Calculated properties

## FeHf₄(1 0 0) surface (I4/m), 3.8 Å thin film
LDA results
near-Fermi-level density of states (DOS, window half-width ≈ 0.2 eV): 1.123 states/eV per atom
spin polarisation near the Fermi level: -22.74 %
largest single-site spin moment (m_max): 2.155 μ_B

## AuPd₂Zr₂(0 0 1) surface (Cmcm), 9.7 Å thin film
BEEF-vdW results
near-Fermi-level density of states (DOS, window half-width ≈ 0.2 eV): 0.826 states/eV per atom

## Sc₅GeSe₅(1 0 0) surface (C2/m), 17.1 Å thin film
HSE06 results
near-Fermi-level density of states (DOS, window half-width ≈ 0.2 eV): 0.292 states/eV per atom

## PtAg2 (P-3m1), (10-11) surface, 6.9 Å film
PBEsol results
near-Fermi-level density of states (DOS, window half-width ≈ 0.2 eV): 0.462 states/eV per atom

## La2FeCoCGe2 (Cm)
r2SCAN results
near-Fermi-level density of states (DOS, window half-width ≈ 0.2 eV): 0.563 states/eV per atom

## NiNbSi₂(1 0 0) surface (P4/nmm), 8.9 Å thin film
WC results
near-Fermi-level density of states (DOS, window half-width ≈ 0.2 eV): 0.846 states/eV per atom
largest single-site spin moment (m_max): 0.000 μ_B

## Ni₅AsTe₂ (I4/mmm), nanosheet, 3L
rMS-RPBEl results
near-Fermi-level density of states (DOS, window half-width ≈ 0.2 eV): 0.703 states/eV per atom

## AlCuPtZr (F4̄3m)
r2SCAN results
near-Fermi-level density of states (DOS, window half-width ≈ 0.2 eV): 0.335 states/eV per atom
mean Fermi velocity ⟨vF⟩: 3.859 10⁵ m/s

## VO₂(1 1 0) surface (I4/m), 14.1 Å thin film
r2SCAN results
near-Fermi-level density of states (DOS, window half-width ≈ 0.2 eV): 0.312 states/eV per atom
spin polarisation near the Fermi level: 100 %
largest single-site spin moment (m_max): 1.023 μ_B

## Sc2PtPd (Fm-3m), (110) surface, 13.8 Å film
r2SCAN results
near-Fermi-level density of states (DOS, window half-width ≈ 0.2 eV): 0.640 states/eV per atom

## BiZnCu (Cmcm), nanosheet, 2L
vdW-DF2 results
near-Fermi-level density of states (DOS, window half-width ≈ 0.2 eV): 0.320 states/eV per atom

## GaPtLa₂(0 1 0) surface (P2₁/m), 13.0 Å thin film
LDA results
near-Fermi-level density of states (DOS, window half-width ≈ 0.2 eV): 1.073 states/eV per atom

## PtCo₂Fe(1 1 0) surface (P4mm), 5.6 Å thin film
HSEsol results
near-Fermi-level density of states (DOS, window half-width ≈ 0.2 eV): 0.272 states/eV per atom
spin polarisation near the Fermi level: -13.45 %
largest single-site spin moment (m_max): 3.365 μ_B

## Cr₈Mo, (101) surface slab, thickness ≈ 8 Å, indexed as {310} in the underlying cubic cell, W substituted for the outermost Cr
PBEsol results
near-Fermi-level density of states (DOS, window half-width ≈ 0.2 eV): 0.950 states/eV per atom

## Co2Ga2Ge (P-3m1), (10-10) surface, 6.8 Å film
HISS+SOC results
remark: doubtful: the cells may be in different spin or electronic states, so their differences needn't come from the stated change
near-Fermi-level density of states (DOS, window half-width ≈ 0.2 eV): 0.413 states/eV per atom

## TiNb3Ga2, (010) film, about 13 Å thick (on the ordered crystal's own axes), with Zn for the outermost Ga
r2SCAN results
near-Fermi-level density of states (DOS, window half-width ≈ 0.2 eV): 0.757 states/eV per atom